Computed values

r²SCAN gives HfZr2Ni2Pd2As4 in Pm a mean Bader charge (Hf) of 1.70 e, a mean Bader charge (Zr) of 1.66 e, a mean Bader charge (Ni) of -0.21 e, a mean Bader charge (Pd) of -0.49 e and a mean Bader charge (As) of -0.91 e.
r²SCAN predicts that Sr4GdBiO8 in P2/m has a volume of 16.0 Å³ per atom.